Simulation summary

With HSE06 on r2SCAN geometries, we obtain for interstitial Na at the Te core of the Frank partial of interstitial type in cadmium(II) telluride in F-43m (partial with b = 1/3⟨111⟩ bounding a (111) stacking fault, ξ ∥ ⟨110⟩, lowest-energy core of those found, 1 defect per 18.5 Å of line length) (remark: not checked against measurements; includes the potential of a charged line, which depends on the cell) a charge transition level ε(+1/-1) at the dislocation core, relative to the bulk VBM of 1.00 eV.
Calculations on a 4-atom Al cluster on bare Ge(100), with buckled dimers (p(2×2)) (lowest form found, unreacted with the surface) with rev-vdW-DF2 (remark: the same calculation in r2SCAN+rVV10 missed its lab check; the intact adatom is only metastable) yield an energy released per atom when isolated adatoms aggregate into the cluster (positive if exothermic) of 0.48 eV.
Calculations on the C–H complex (C_O–H_i) in bixbyite diindium trioxide in Ia-3 (total magnetization (μB): 0 for q = +3, 1 for q = +2, metastable minimum for q = +3) with HISS (remark: it has rearranged away from the named sites; one charge is never the lowest (negative U); this method missed its lab check) yield a trap level E_t − E_v (2+/3+) of 1.83 eV and a trap depth E_c − E_t (2+/3+) of 1.72 eV.
With ωB97M-V/SMD//B3LYP-D4, we obtain for the first intermediate of Si-N bond cleavage by OH⁻ in the silicon nitride cluster model SiF3-N(SiH3)2 in aqueous solution (6 further explicit waters, etchant at 1 mol/L, associative path; at this point: adduct) a Si(central)–N(leaving) Wiberg index of 0.72, an IAO partial charge of the central Si of 1.93 e, a q_IAO(leaving N) of -1.33 e and a Wiberg bond index (WBI) for the new Si-O bond of 0.72.
With HSE06, we obtain for near-interface O interstitial in the m-HfO2(001)/a-SiO2 stack (5.5 Å inside a-SiO2 from interface 1, coordinated by 1 O (q = +2) or 2 Si (q = -2)) (remark: one site in one model; a metastable level; includes a wider rearrangement of the stack; the defect moves or rebonds away from this site; its depth differs with its charge; this method missed its lab check; includes rebonding) a vertical charge-transition level from -1 to 0, measured from the m-HfO2 valence-band maximum of 0.33 eV, a lattice relaxation energy following the vertical -1 → 0 transition of 3.10 eV and a ΔQ (0/-1) of 18.8 amu^½ Å.
With LAK on r2SCAN geometries, we obtain for a Zn atom (bonded to 4 O; 3.51 Å from the defect) at an O vacancy holding one H (charge +1; as H on metal; the missing O was bonded to 1 Ga and 3 Zn; nearest metals Ga at 1.8 Å, Zn at 2.0 Å, Zn at 2.3 Å, Zn at 3.1 Å and Ga at 3.4 Å) in amorphous Ga-Zn oxide (Ga:Zn = 1:2) (remark: such values missed their lab check; a learned potential made the glass; includes a lasting rearrangement of the glass) a ⁶⁷Zn quadrupole coupling C_Q (eQV_zz/h) of -27.2 MHz.
With r2SCAN+rVV10, we obtain for a gain peak (mostly the scissor of BH2 bonded to Si) in the infrared difference spectrum (after less before, reacting groups only, field normal to the surface, 20 cm-1 line width) of the step BH3(g) → BH2* + H* (at the two atoms of one dimer (bare Si and bare Si)) on bare Si(001)-2×1 (A_cell = 2.4 nm²) (remark: not checked against measurements; the product may have lower forms) an IR band strength gained per cell, quoted for a single line with the same peak height of 13 km/mol.
With r2SCAN with half a core hole, we obtain for an O atom (neighbours Ga at 1.83 Å (which has 4 O), Zn at 1.97 Å (4 O), Zn at 2.03 Å (5 O)) in amorphous Ga-Zn-O with Ga:Zn = 1:1 (defect-free, quenched sample 8, rearranged to a lower-energy structure, broadened by 1 eV, energy axis aligned to the experimental ZnO peak) (remark: such values missed their lab check; a learned potential made the glass) an onset energy of the oxygen K-edge NEXAFS spectrum at the 0.25 Mb level of 531.69 eV, an O K-edge XAS centroid (528–548 eV) of 538.73 eV, an E_peak (O K-edge XAS, peak 1 of 4) of 534.1 eV, a photon energy of O K-edge absorption peak 2 of 4 of 535.8 eV, an E_peak (O K-edge absorption, peak 3 of 4) of 538.2 eV and an energy of the 4th of 4 peaks in the oxygen K-edge X-ray absorption spectrum of 541.3 eV.
Calculations on Re_Ni substitutional defect in amorphous Ni50Ta50 (averaged over the different sites) with r²SCAN (remark: not checked against measurements; a learned potential made the glass; only 2 sites gave a value; sites were chosen for an easy hop of the host's atom) yield a binding energy of the solute–V_Ni pair at neighbouring sites (positive = bound) of 0.23 eV and a migration barrier into a neighboring Ni vacancy of 1.46 eV.
With PW6B95-D3(BJ)//ωB97X-D3(BJ), we obtain for the gas-phase protolysis GaF3 + CH3CH(CH3)OH → Ga(CH3CH(CH3)O)F2 + HF a H(products) − H(reactants) at 298 K of 10.2 kJ mol⁻¹.
Calculations on CH2C(O)CHC(CH)O on Al/Ru-terminated RuAl(110) with rev-vdW-DF2 (remark: this method missed its lab check) yield a formation energy (gas-phase references: CH4, H2O, H2) of 4.80 eV.
With r2SCAN+rVV10, we obtain for the reaction N-GaEt2* + N2H4 → N-GaEt(NHNH2)* + C2H6 (co-reactant's ligand exchange; following N-H* + GaEt3 → N-GaEt2* + C2H6; the grafted Ga is bonded to one N and one NH2 of the surface) on β-phase Si3N4(0001) at coverages of 6.0 NH2 nm⁻² and 6.0 NH nm⁻² (lateral cell size 1.50 nm²) (remark: this method missed its lab check on barriers) an energy barrier relative to the adsorbed reactants of 1.71 eV, an E_TS relative to the separated reactants of 1.12 eV and a barrier for the reverse step from an intermediate of 2.07 eV.